Relaxed structures from a DFT study of SiMe3(NMe2) adsorbed on Ge(100)-(2×1), with one SH and one H on each dimer, and every SH on the same side of the row

They can include metastable forms and reference structures, such as a clean host or a free molecule. Learned potentials proposed many of the starting structures, and made any amorphous part.

A slab (C5Ge56H39NS4Si), relaxed in r2SCAN+rVV10 with the first 32 atoms held:
106
Lattice="11.3135 0 0 0 11.3135 0 0 0 33" pbc="T T F"
H 3.677 0.849 5.008
H 9.332 0.846 5.002
H 4.809 1.98 5.006
H 10.468 1.982 5.001
H 0.847 3.673 5.001
H 6.505 3.678 5.008
H 1.982 4.81 5.002
H 7.637 4.81 5.006
H 3.675 6.502 5
H 9.333 6.506 5.008
H 4.812 7.638 5.001
H 10.465 7.64 5.005
H 0.85 9.334 5.009
H 6.503 9.33 5.001
H 1.98 10.467 5.006
H 7.641 10.466 5
Ge 2.828 0 5.938
Ge 8.485 0 5.938
Ge 0 2.828 5.938
Ge 5.657 2.828 5.938
Ge 2.828 5.657 5.938
Ge 8.485 5.657 5.938
Ge 0 8.485 5.938
Ge 5.657 8.485 5.938
Ge 1.414 1.414 7.353
Ge 7.071 1.414 7.353
Ge 4.243 4.243 7.353
Ge 9.899 4.243 7.353
Ge 1.414 7.071 7.353
Ge 7.071 7.071 7.353
Ge 4.243 9.899 7.353
Ge 9.899 9.899 7.353
Ge 11.292 0.021 8.76
Ge 2.808 2.849 8.761
Ge 8.507 2.805 8.758
Ge 0.025 5.632 8.756
Ge 5.634 5.679 8.759
Ge 2.849 8.466 8.758
Ge 8.463 8.508 8.76
Ge 5.675 11.296 8.761
Ge 4.239 1.416 10.098
Ge 7.068 4.239 10.082
Ge 9.906 7.069 10.079
Ge 1.415 9.902 10.089
Ge 4.243 7.075 10.25
Ge 9.898 1.411 10.253
Ge 1.416 4.24 10.254
Ge 7.069 9.904 10.252
Ge 8.493 5.648 11.434
Ge 0.006 8.479 11.447
Ge 5.665 2.823 11.461
Ge 2.83 11.307 11.467
Ge 11.312 2.824 11.711
Ge 2.827 5.663 11.707
Ge 5.655 8.489 11.709
Ge 8.486 11.312 11.716
Ge 1.478 1.327 13.017
Ge 6.994 1.485 13.023
Ge 4.321 4.176 13.001
Ge 9.82 4.319 12.995
Ge 7.181 7.014 12.97
Ge 1.341 7.151 13.006
Ge 9.96 9.792 12.991
Ge 4.168 9.974 13.022
Ge 6.205 5.158 14.23
Ge 10.776 6.19 14.235
Ge 5.135 0.52 14.289
Ge 3.357 2.3 14.251
Ge 7.961 3.358 14.264
Ge 8.987 7.975 14.338
Ge 2.305 9.008 14.276
Ge 0.501 10.762 14.264
H 11.209 5.741 15.639
H 5.49 0.168 15.742
H 8.322 3 15.719
H 2.685 8.642 15.719
S 11.152 0.02 16.341
S 2.645 2.897 16.312
S 5.625 5.853 16.306
H 6.507 6.896 16.299
S 8.344 8.598 16.324
H 10.126 10.437 16.343
H 3.755 3.6 16.608
H 0.275 8.079 16.969
H 8.576 4.902 17.358
H 10.343 5.09 17.405
H 1.077 6.57 17.453
H 9.019 7.197 17.548
C 0.691 7.525 17.814
C 9.425 5.184 17.983
H 1.541 8.105 18.187
N 9.245 6.59 18.425
H 7.201 6.213 18.757
H 9.471 4.529 18.853
H 9.683 9.574 18.985
Si 10.754 7.372 19.163
C 8.027 6.712 19.265
H 7.784 7.765 19.388
C 10.201 9.031 19.779
H 0.313 5.264 20.144
H 11.081 9.619 20.052
H 8.197 6.247 20.237
C 11.298 6.231 20.529
H 9.551 8.974 20.653
H 0.836 6.679 21.047
H 10.519 6.059 21.274

A slab (C5Ge56H39NS4Si), relaxed in r2SCAN+rVV10 with the first 32 atoms held:
106
Lattice="11.3135 0 0 0 11.3135 0 0 0 33" pbc="T T F"
H 3.677 0.849 5.008
H 9.332 0.846 5.002
H 4.809 1.98 5.006
H 10.468 1.982 5.001
H 0.847 3.673 5.001
H 6.505 3.678 5.008
H 1.982 4.81 5.002
H 7.637 4.81 5.006
H 3.675 6.502 5
H 9.333 6.506 5.008
H 4.812 7.638 5.001
H 10.465 7.64 5.005
H 0.85 9.334 5.009
H 6.503 9.33 5.001
H 1.98 10.467 5.006
H 7.641 10.466 5
Ge 2.828 0 5.938
Ge 8.485 0 5.938
Ge 0 2.828 5.938
Ge 5.657 2.828 5.938
Ge 2.828 5.657 5.938
Ge 8.485 5.657 5.938
Ge 0 8.485 5.938
Ge 5.657 8.485 5.938
Ge 1.414 1.414 7.353
Ge 7.071 1.414 7.353
Ge 4.243 4.243 7.353
Ge 9.899 4.243 7.353
Ge 1.414 7.071 7.353
Ge 7.071 7.071 7.353
Ge 4.243 9.899 7.353
Ge 9.899 9.899 7.353
Ge 11.291 0.023 8.759
Ge 8.504 2.811 8.759
Ge 2.807 2.85 8.76
Ge 0.019 5.635 8.757
Ge 5.635 5.679 8.761
Ge 2.853 8.463 8.756
Ge 8.463 8.507 8.761
Ge 5.677 11.291 8.76
Ge 4.242 1.414 10.09
Ge 7.071 4.247 10.092
Ge 9.899 7.068 10.087
Ge 1.419 9.899 10.08
Ge 9.895 1.416 10.249
Ge 1.413 4.243 10.251
Ge 4.246 7.075 10.255
Ge 7.066 9.898 10.255
Ge 0.013 8.478 11.438
Ge 5.667 2.819 11.456
Ge 8.482 5.662 11.461
Ge 2.833 11.305 11.455
Ge 11.306 2.834 11.706
Ge 2.822 5.665 11.707
Ge 5.658 8.483 11.723
Ge 8.485 11.312 11.708
Ge 1.478 1.332 12.991
Ge 6.999 1.484 13.021
Ge 4.32 4.173 12.989
Ge 9.825 4.329 13.008
Ge 7.176 7.022 13.025
Ge 1.337 7.154 13.01
Ge 9.965 9.795 12.97
Ge 4.164 9.975 13.019
Ge 3.36 2.293 14.231
Ge 6.201 5.131 14.24
Ge 0.498 10.779 14.243
Ge 5.138 0.517 14.283
Ge 7.971 3.349 14.268
Ge 10.775 6.203 14.254
Ge 2.296 9.018 14.275
Ge 9.001 8.013 14.357
H 5.481 0.174 15.741
H 8.321 2.994 15.726
H 11.224 5.752 15.655
H 2.668 8.658 15.722
S 11.159 0.102 16.302
S 2.767 3.009 16.299
S 5.61 5.752 16.337
S 8.435 8.777 16.306
H 10.189 10.451 16.375
H 4.967 4.595 16.6
H 2.299 1.813 16.705
H 0.218 8.128 17.027
H 8.425 5.069 17.379
H 10.194 5.24 17.423
H 0.968 6.616 17.575
H 8.924 7.362 17.559
C 0.599 7.59 17.899
C 9.278 5.34 18.002
H 1.453 8.157 18.279
N 9.113 6.747 18.447
H 7.05 6.445 18.704
H 9.318 4.683 18.871
H 9.611 9.73 18.966
Si 10.616 7.501 19.212
C 7.876 6.894 19.254
H 7.67 7.952 19.399
C 10.095 9.188 19.782
H 10.983 9.758 20.067
H 7.999 6.397 20.217
H 0.088 5.396 20.273
C 11.091 6.383 20.623
H 9.422 9.166 20.64
H 0.628 6.82 21.153
H 10.287 6.255 21.35

A slab (C5Ge56H39NS4Si), relaxed in r2SCAN+rVV10 with the first 32 atoms held:
106
Lattice="11.3135 0 0 0 11.3135 0 0 0 33" pbc="T T F"
H 3.677 0.849 5.008
H 9.332 0.846 5.002
H 4.809 1.98 5.006
H 10.468 1.982 5.001
H 0.847 3.673 5.001
H 6.505 3.678 5.008
H 1.982 4.81 5.002
H 7.637 4.81 5.006
H 3.675 6.502 5
H 9.333 6.506 5.008
H 4.812 7.638 5.001
H 10.465 7.64 5.005
H 0.85 9.334 5.009
H 6.503 9.33 5.001
H 1.98 10.467 5.006
H 7.641 10.466 5
Ge 2.828 0 5.938
Ge 8.485 0 5.938
Ge 0 2.828 5.938
Ge 5.657 2.828 5.938
Ge 2.828 5.657 5.938
Ge 8.485 5.657 5.938
Ge 0 8.485 5.938
Ge 5.657 8.485 5.938
Ge 1.414 1.414 7.353
Ge 7.071 1.414 7.353
Ge 4.243 4.243 7.353
Ge 9.899 4.243 7.353
Ge 1.414 7.071 7.353
Ge 7.071 7.071 7.353
Ge 4.243 9.899 7.353
Ge 9.899 9.899 7.353
Ge 11.294 0.021 8.763
Ge 8.508 2.806 8.756
Ge 2.806 2.851 8.762
Ge 0.023 5.633 8.755
Ge 5.634 5.681 8.763
Ge 2.848 8.466 8.758
Ge 8.462 8.506 8.762
Ge 5.676 11.292 8.755
Ge 4.242 1.41 10.086
Ge 7.073 4.24 10.083
Ge 9.905 7.068 10.081
Ge 1.419 9.899 10.093
Ge 9.901 1.419 10.253
Ge 1.414 4.248 10.256
Ge 4.235 7.075 10.255
Ge 7.062 9.9 10.251
Ge 5.664 2.82 11.445
Ge 8.5 5.645 11.445
Ge 0.012 8.47 11.45
Ge 2.843 11.304 11.463
Ge 8.476 0.005 11.699
Ge 0.001 2.836 11.715
Ge 2.816 5.673 11.722
Ge 5.637 8.497 11.715
Ge 1.498 1.338 12.992
Ge 6.989 1.484 13.007
Ge 4.311 4.159 12.982
Ge 9.834 4.33 13.024
Ge 7.146 6.995 12.968
Ge 1.334 7.166 13.043
Ge 9.972 9.821 12.965
Ge 4.154 9.978 13.049
Ge 6.218 5.095 14.21
Ge 8.998 7.969 14.235
Ge 0.499 10.802 14.245
Ge 5.141 0.531 14.293
Ge 3.355 2.304 14.268
Ge 7.982 3.329 14.262
Ge 10.782 6.194 14.301
Ge 2.293 9.019 14.333
H 5.543 0.193 15.735
H 8.305 2.997 15.726
H 11.13 5.835 15.754
H 2.658 8.643 15.788
H 4.862 6.477 16.138
S 11.055 0.365 16.169
S 8.323 8.746 16.234
S 2.645 2.939 16.297
S 5.789 5.534 16.387
H 3.704 3.75 16.513
H 7.688 7.606 16.583
H 10.393 10.571 16.559
H 3.305 10.841 16.704
H 5.114 9.061 16.828
H 2.482 6.204 17.197
H 0.355 8.515 17.298
C 3.022 10.54 17.725
H 1.956 10.732 17.828
C 4.753 8.887 17.852
N 3.332 9.145 17.952
H 4.985 7.855 18.119
C 2.608 6.322 18.277
C 0.509 8.523 18.381
H 3.566 11.205 18.411
H 3.609 5.972 18.541
H 5.339 9.542 18.514
H 1.897 5.644 18.76
H 11.138 7.787 18.811
Si 2.269 8.079 18.819
H 0.209 9.504 18.755
C 2.506 8.194 20.673
H 3.529 7.936 20.958
H 2.31 9.207 21.034
H 1.835 7.516 21.207

A slab (C5Ge56H39NS4Si), relaxed in r2SCAN+rVV10 with the first 32 atoms held:
106
Lattice="11.3135 0 0 0 11.3135 0 0 0 33" pbc="T T F"
H 3.677 0.849 5.008
H 9.332 0.846 5.002
H 4.809 1.98 5.006
H 10.468 1.982 5.001
H 0.847 3.673 5.001
H 6.505 3.678 5.008
H 1.982 4.81 5.002
H 7.637 4.81 5.006
H 3.675 6.502 5
H 9.333 6.506 5.008
H 4.812 7.638 5.001
H 10.465 7.64 5.005
H 0.85 9.334 5.009
H 6.503 9.33 5.001
H 1.98 10.467 5.006
H 7.641 10.466 5
Ge 2.828 0 5.938
Ge 8.485 0 5.938
Ge 0 2.828 5.938
Ge 5.657 2.828 5.938
Ge 2.828 5.657 5.938
Ge 8.485 5.657 5.938
Ge 0 8.485 5.938
Ge 5.657 8.485 5.938
Ge 1.414 1.414 7.353
Ge 7.071 1.414 7.353
Ge 4.243 4.243 7.353
Ge 9.899 4.243 7.353
Ge 1.414 7.071 7.353
Ge 7.071 7.071 7.353
Ge 4.243 9.899 7.353
Ge 9.899 9.899 7.353
Ge 11.292 0.021 8.76
Ge 2.808 2.849 8.761
Ge 8.507 2.805 8.758
Ge 0.025 5.632 8.756
Ge 5.634 5.679 8.758
Ge 2.849 8.466 8.758
Ge 8.463 8.508 8.76
Ge 5.675 11.295 8.762
Ge 4.239 1.415 10.098
Ge 7.068 4.239 10.082
Ge 9.906 7.069 10.079
Ge 1.415 9.902 10.089
Ge 4.244 7.075 10.25
Ge 9.898 1.411 10.253
Ge 1.416 4.24 10.254
Ge 7.069 9.903 10.252
Ge 8.493 5.648 11.433
Ge 0.006 8.479 11.446
Ge 5.665 2.823 11.461
Ge 2.831 11.307 11.467
Ge -0.001 2.824 11.711
Ge 2.827 5.663 11.707
Ge 5.656 8.489 11.709
Ge 8.486 11.311 11.716
Ge 1.479 1.327 13.017
Ge 6.994 1.485 13.022
Ge 4.322 4.176 13
Ge 9.821 4.318 12.995
Ge 7.182 7.014 12.971
Ge 1.342 7.152 13.005
Ge 9.96 9.792 12.992
Ge 4.169 9.974 13.023
Ge 6.206 5.158 14.23
Ge 10.777 6.19 14.232
Ge 5.135 0.521 14.289
Ge 3.357 2.301 14.251
Ge 7.962 3.357 14.263
Ge 8.989 7.974 14.339
Ge 2.305 9.009 14.276
Ge 0.501 10.763 14.264
H 11.213 5.743 15.636
H 5.491 0.169 15.742
H 8.323 2.997 15.717
H 2.684 8.642 15.719
S 11.153 0.021 16.342
S 2.646 2.9 16.312
S 5.627 5.852 16.306
H 6.512 6.893 16.302
S 8.35 8.59 16.328
H 10.132 10.434 16.347
H 3.755 3.605 16.606
H 0.276 8.076 16.979
H 8.586 4.88 17.334
H 10.352 5.071 17.389
H 1.082 6.565 17.447
H 9.023 7.175 17.542
C 0.692 7.514 17.819
C 9.432 5.159 17.963
H 1.539 8.092 18.2
N 9.247 6.561 18.415
H 7.205 6.174 18.743
H 9.476 4.499 18.829
H 9.678 9.544 19.007
Si 10.753 7.341 19.163
C 8.028 6.675 19.254
H 7.78 7.726 19.381
C 10.194 8.991 19.797
H 0.319 5.226 20.12
H 11.071 9.577 20.082
H 8.199 6.207 20.224
C 11.299 6.187 20.516
H 9.539 8.923 20.667
H 0.835 6.631 21.041
H 10.521 6.003 21.26

A slab (C5Ge56H39NS4Si), relaxed in r2SCAN+rVV10 with the first 32 atoms held:
106
Lattice="11.3135 0 0 0 11.3135 0 0 0 33" pbc="T T F"
H 3.677 0.849 5.008
H 9.332 0.846 5.002
H 4.809 1.98 5.006
H 10.468 1.982 5.001
H 0.847 3.673 5.001
H 6.505 3.678 5.008
H 1.982 4.81 5.002
H 7.637 4.81 5.006
H 3.675 6.502 5
H 9.333 6.506 5.008
H 4.812 7.638 5.001
H 10.465 7.64 5.005
H 0.85 9.334 5.009
H 6.503 9.33 5.001
H 1.98 10.467 5.006
H 7.641 10.466 5
Ge 2.828 0 5.938
Ge 8.485 0 5.938
Ge 0 2.828 5.938
Ge 5.657 2.828 5.938
Ge 2.828 5.657 5.938
Ge 8.485 5.657 5.938
Ge 0 8.485 5.938
Ge 5.657 8.485 5.938
Ge 1.414 1.414 7.353
Ge 7.071 1.414 7.353
Ge 4.243 4.243 7.353
Ge 9.899 4.243 7.353
Ge 1.414 7.071 7.353
Ge 7.071 7.071 7.353
Ge 4.243 9.899 7.353
Ge 9.899 9.899 7.353
Ge 11.291 0.022 8.76
Ge 2.808 2.85 8.761
Ge 8.507 2.805 8.757
Ge 0.025 5.632 8.755
Ge 5.633 5.679 8.759
Ge 2.848 8.466 8.758
Ge 8.463 8.508 8.76
Ge 5.674 11.296 8.761
Ge 4.238 1.416 10.098
Ge 7.068 4.238 10.082
Ge 9.905 7.069 10.078
Ge 1.415 9.902 10.089
Ge 9.897 1.413 10.254
Ge 1.415 4.241 10.255
Ge 4.241 7.075 10.25
Ge 7.068 9.905 10.252
Ge 8.493 5.647 11.432
Ge 0.006 8.478 11.446
Ge 5.665 2.824 11.462
Ge 2.83 11.307 11.467
Ge 8.484 0 11.715
Ge 11.311 2.827 11.713
Ge 2.824 5.664 11.709
Ge 5.653 8.491 11.708
Ge 1.477 1.329 13.016
Ge 6.994 1.486 13.025
Ge 4.319 4.176 13
Ge 9.819 4.322 12.998
Ge 7.179 7.013 12.965
Ge 1.337 7.152 13.01
Ge 9.96 9.794 12.986
Ge 4.166 9.974 13.024
Ge 6.203 5.16 14.228
Ge 10.771 6.194 14.241
Ge 5.134 0.52 14.29
Ge 3.356 2.3 14.251
Ge 7.96 3.36 14.266
Ge 8.98 7.981 14.333
Ge 2.302 9.01 14.278
Ge 0.497 10.765 14.262
H 11.203 5.746 15.646
H 5.488 0.169 15.743
H 8.32 3.006 15.721
H 2.68 8.645 15.722
S 11.14 0.028 16.336
S 2.645 2.895 16.312
S 5.621 5.86 16.302
H 6.493 6.911 16.288
S 8.311 8.628 16.303
H 10.107 10.454 16.331
H 3.755 3.596 16.609
H 0.21 8.115 16.961
H 8.542 4.939 17.388
H 10.305 5.152 17.43
H 1.027 6.63 17.491
H 8.962 7.243 17.55
C 0.628 7.59 17.823
C 9.387 5.239 18.009
H 1.468 8.191 18.184
N 9.188 6.647 18.436
H 7.147 6.253 18.762
H 9.443 4.595 18.886
H 9.59 9.644 18.941
Si 10.684 7.457 19.168
C 7.964 6.766 19.268
H 7.71 7.818 19.378
C 10.112 9.123 19.747
H 10.984 9.727 20.01
H 0.257 5.379 20.199
H 8.134 6.314 20.246
C 11.23 6.351 20.561
H 9.459 9.077 20.62
H 0.76 6.818 21.075
H 10.448 6.188 21.306

A slab (C5Ge56H39NS4Si), relaxed in r2SCAN+rVV10 with the first 32 atoms held:
106
Lattice="11.3135 0 0 0 11.3135 0 0 0 33" pbc="T T F"
H 3.677 0.849 5.008
H 9.332 0.846 5.002
H 4.809 1.98 5.006
H 10.468 1.982 5.001
H 0.847 3.673 5.001
H 6.505 3.678 5.008
H 1.982 4.81 5.002
H 7.637 4.81 5.006
H 3.675 6.502 5
H 9.333 6.506 5.008
H 4.812 7.638 5.001
H 10.465 7.64 5.005
H 0.85 9.334 5.009
H 6.503 9.33 5.001
H 1.98 10.467 5.006
H 7.641 10.466 5
Ge 2.828 0 5.938
Ge 8.485 0 5.938
Ge 0 2.828 5.938
Ge 5.657 2.828 5.938
Ge 2.828 5.657 5.938
Ge 8.485 5.657 5.938
Ge 0 8.485 5.938
Ge 5.657 8.485 5.938
Ge 1.414 1.414 7.353
Ge 7.071 1.414 7.353
Ge 4.243 4.243 7.353
Ge 9.899 4.243 7.353
Ge 1.414 7.071 7.353
Ge 7.071 7.071 7.353
Ge 4.243 9.899 7.353
Ge 9.899 9.899 7.353
Ge 11.292 0.022 8.764
Ge 8.509 2.805 8.753
Ge 2.805 2.852 8.763
Ge 0.022 5.635 8.757
Ge 5.633 5.679 8.762
Ge 2.848 8.465 8.755
Ge 8.464 8.506 8.762
Ge 5.677 11.293 8.756
Ge 4.242 1.413 10.088
Ge 7.075 4.237 10.08
Ge 9.905 7.07 10.087
Ge 1.417 9.897 10.089
Ge 7.066 9.902 10.25
Ge 9.9 1.423 10.254
Ge 1.411 4.247 10.258
Ge 4.231 7.072 10.252
Ge 5.669 2.821 11.447
Ge 8.499 5.638 11.443
Ge 0.014 8.474 11.456
Ge 2.838 11.303 11.455
Ge 8.479 0.01 11.701
Ge 11.307 2.842 11.723
Ge 2.811 5.671 11.724
Ge 5.641 8.491 11.703
Ge 1.495 1.338 12.989
Ge 6.992 1.486 13.015
Ge 4.315 4.163 12.981
Ge 9.829 4.341 13.038
Ge 7.145 6.991 12.956
Ge 9.975 9.827 12.97
Ge 4.163 9.974 13.027
Ge 1.313 7.148 13.052
Ge 3.37 2.291 14.243
Ge 6.208 5.111 14.227
Ge 8.979 7.983 14.227
Ge 5.141 0.517 14.281
Ge 7.973 3.337 14.276
Ge 10.769 6.194 14.344
Ge 2.293 9.02 14.295
Ge 0.511 10.802 14.254
H 5.495 0.172 15.734
H 8.299 2.988 15.736
H 2.667 8.664 15.745
H 11.13 5.829 15.801
H 4.731 6.43 16.126
S 8.156 8.889 16.115
S 11.222 0.311 16.25
S 2.724 2.906 16.294
S 5.751 5.593 16.397
H 7.409 7.808 16.434
H 3.783 3.728 16.473
H 10.597 10.505 16.665
H 8.966 5.303 16.91
H 2.294 5.987 17.012
H 0.049 8.219 16.98
H 10.691 3.493 17.116
C 9.342 5.702 17.867
H 9.181 6.779 17.856
N 10.742 5.388 18.03
C 10.976 3.958 18.069
C 2.278 6.075 18.102
C 0.128 8.222 18.071
H 0.717 3.738 18.233
H 0.912 8.932 18.345
H 2.981 6.861 18.394
H 2.651 5.136 18.518
H 10.499 8.601 18.47
H 8.718 5.264 18.66
Si 0.563 6.517 18.702
H 10.392 3.468 18.862
C 0.552 6.518 20.575
H 0.792 5.528 20.971
H 10.883 6.799 20.964
H 1.282 7.223 20.982

A slab (C5Ge56H39NS4Si), relaxed in r2SCAN+rVV10 with the first 32 atoms held:
106
Lattice="11.3135 0 0 0 11.3135 0 0 0 33" pbc="T T F"
H 3.677 0.849 5.008
H 9.332 0.846 5.002
H 4.809 1.98 5.006
H 10.468 1.982 5.001
H 0.847 3.673 5.001
H 6.505 3.678 5.008
H 1.982 4.81 5.002
H 7.637 4.81 5.006
H 3.675 6.502 5
H 9.333 6.506 5.008
H 4.812 7.638 5.001
H 10.465 7.64 5.005
H 0.85 9.334 5.009
H 6.503 9.33 5.001
H 1.98 10.467 5.006
H 7.641 10.466 5
Ge 2.828 0 5.938
Ge 8.485 0 5.938
Ge 0 2.828 5.938
Ge 5.657 2.828 5.938
Ge 2.828 5.657 5.938
Ge 8.485 5.657 5.938
Ge 0 8.485 5.938
Ge 5.657 8.485 5.938
Ge 1.414 1.414 7.353
Ge 7.071 1.414 7.353
Ge 4.243 4.243 7.353
Ge 9.899 4.243 7.353
Ge 1.414 7.071 7.353
Ge 7.071 7.071 7.353
Ge 4.243 9.899 7.353
Ge 9.899 9.899 7.353
Ge 11.292 0.021 8.761
Ge 8.506 2.807 8.757
Ge 2.807 2.851 8.761
Ge 0.026 5.634 8.757
Ge 5.635 5.678 8.761
Ge 2.849 8.463 8.759
Ge 8.463 8.509 8.759
Ge 5.676 11.294 8.759
Ge 4.243 1.417 10.091
Ge 7.071 4.239 10.087
Ge 9.906 7.074 10.079
Ge 1.416 9.9 10.089
Ge 9.898 1.416 10.251
Ge 1.419 4.246 10.257
Ge 4.238 7.068 10.255
Ge 7.066 9.9 10.252
Ge 8.498 5.654 11.436
Ge 5.658 2.827 11.459
Ge 0.011 8.476 11.453
Ge 2.836 11.307 11.457
Ge 8.479 0.006 11.707
Ge 11.309 2.835 11.708
Ge 2.83 5.657 11.728
Ge 5.65 8.484 11.709
Ge 1.495 1.347 12.995
Ge 6.989 1.489 13.013
Ge 4.338 4.173 13.021
Ge 9.828 4.334 13.005
Ge 7.141 6.973 12.973
Ge 1.334 7.147 13.027
Ge 9.969 9.818 12.982
Ge 4.167 9.974 13.019
Ge 8.99 7.96 14.243
Ge 0.527 10.784 14.236
Ge 5.138 0.512 14.283
Ge 3.371 2.297 14.266
Ge 7.983 3.342 14.26
Ge 6.211 5.129 14.302
Ge 10.78 6.191 14.286
Ge 2.306 9.009 14.284
H 5.492 0.134 15.727
H 8.41 2.932 15.667
H 11.142 5.825 15.733
H 2.656 8.664 15.74
S 11.253 0.217 16.286
S 2.828 2.971 16.341
S 5.584 5.989 16.262
S 8.371 8.682 16.279
H 7.449 7.696 16.441
H 2.177 1.828 16.643
H 10.807 10.34 16.73
H 6.472 2.215 16.984
H 9.081 4.713 17.143
H 6.176 5.112 17.222
H 7.856 1.212 17.42
H 10.003 3.275 17.577
C 7.081 1.869 17.823
C 9.341 4.051 17.972
H 6.439 1.263 18.466
H 9.917 4.634 18.695
H 4.963 3.24 18.831
Si 7.827 3.297 18.765
N 6.598 4.567 18.802
H 4.539 4.943 18.979
H 7.969 6.157 18.962
H 6.269 6.622 19.079
C 5.27 4.185 19.28
C 7 5.856 19.36
H 5.236 4.092 20.373
H 9.013 1.951 20.47
C 8.255 2.738 20.499
H 7.058 5.833 20.457
H 7.384 2.332 21.018
H 8.657 3.556 21.102

A slab (C5Ge56H39NS4Si), relaxed in r2SCAN+rVV10 with the first 32 atoms held:
106
Lattice="11.3135 0 0 0 11.3135 0 0 0 33" pbc="T T F"
H 3.677 0.849 5.008
H 9.332 0.846 5.002
H 4.809 1.98 5.006
H 10.468 1.982 5.001
H 0.847 3.673 5.001
H 6.505 3.678 5.008
H 1.982 4.81 5.002
H 7.637 4.81 5.006
H 3.675 6.502 5
H 9.333 6.506 5.008
H 4.812 7.638 5.001
H 10.465 7.64 5.005
H 0.85 9.334 5.009
H 6.503 9.33 5.001
H 1.98 10.467 5.006
H 7.641 10.466 5
Ge 2.828 0 5.938
Ge 8.485 0 5.938
Ge 0 2.828 5.938
Ge 5.657 2.828 5.938
Ge 2.828 5.657 5.938
Ge 8.485 5.657 5.938
Ge 0 8.485 5.938
Ge 5.657 8.485 5.938
Ge 1.414 1.414 7.353
Ge 7.071 1.414 7.353
Ge 4.243 4.243 7.353
Ge 9.899 4.243 7.353
Ge 1.414 7.071 7.353
Ge 7.071 7.071 7.353
Ge 4.243 9.899 7.353
Ge 9.899 9.899 7.353
Ge 11.293 0.019 8.763
Ge 8.508 2.806 8.756
Ge 2.807 2.852 8.762
Ge 0.023 5.634 8.755
Ge 5.633 5.68 8.763
Ge 2.848 8.466 8.758
Ge 8.463 8.507 8.762
Ge 5.677 11.292 8.755
Ge 4.243 1.411 10.085
Ge 7.072 4.238 10.084
Ge 9.906 7.069 10.082
Ge 1.417 9.898 10.094
Ge 9.897 1.415 10.253
Ge 1.413 4.249 10.254
Ge 4.235 7.075 10.255
Ge 7.063 9.9 10.252
Ge 5.666 2.815 11.45
Ge 8.496 5.647 11.441
Ge 0.014 8.467 11.456
Ge 2.841 11.306 11.457
Ge 8.475 0.003 11.707
Ge 11.311 2.835 11.708
Ge 2.816 5.673 11.72
Ge 5.638 8.498 11.715
Ge 1.494 1.34 12.985
Ge 6.985 1.478 13.022
Ge 4.313 4.161 12.979
Ge 9.828 4.326 13.01
Ge 7.149 6.998 12.97
Ge 9.975 9.818 12.972
Ge 4.15 9.98 13.039
Ge 1.337 7.161 13.053
Ge 6.22 5.096 14.208
Ge 9.006 7.962 14.243
Ge 0.504 10.806 14.245
Ge 5.122 0.528 14.298
Ge 3.347 2.313 14.262
Ge 7.983 3.33 14.262
Ge 10.78 6.177 14.295
Ge 2.298 9.023 14.33
H 5.489 0.17 15.747
H 8.318 3.006 15.725
H 11.108 5.788 15.743
H 2.683 8.668 15.785
H 4.938 6.553 16.129
S 11.091 0.387 16.172
S 8.357 8.743 16.248
S 2.646 2.973 16.287
S 5.814 5.564 16.383
H 3.712 3.782 16.484
H 10.347 10.634 16.526
H 7.73 7.606 16.62
H 0.493 8.12 16.701
H 2.224 6.255 16.759
H 2.994 10.949 17.34
H 5.197 8.691 17.357
C 0.8 8.348 17.736
C 2.404 6.57 17.799
H 0.643 9.415 17.893
N 2.182 7.992 17.955
H 3.429 6.3 18.056
H 1.731 5.974 18.433
H 0.115 7.792 18.394
C 5.017 8.579 18.43
C 2.923 10.786 18.419
H 5.305 7.566 18.72
H 1.942 11.147 18.734
H 3.67 0.114 18.896
Si 3.251 9.008 18.876
H 5.698 9.264 18.944
C 3.022 8.776 20.721
H 3.214 7.741 21.015
H 2.003 9.022 21.028
H 3.703 9.412 21.294
